When Ni$_\text{i}$ in monoclinic HfO$_{2}$ in P2$_{1}$/c (charge +1, spin 1/2, about Ci symmetry, nucleus: Hf with 7 O at 2.03 to 2.28 Å, 4.72 Å from the atom with the most spin, mean of 2 alike) is calculated with PBEsol on HSE06 geometries (remark: hardly checked against measurements for such a metal; the isotropic part lacks core polarization), the A$_{iso}$(¹⁷⁷Hf) is -1.07 MHz and the dipolar ¹⁷⁷Hf hyperfine coupling constant T (A∥ = a$_{iso}$ + 2T) is -0.01 MHz.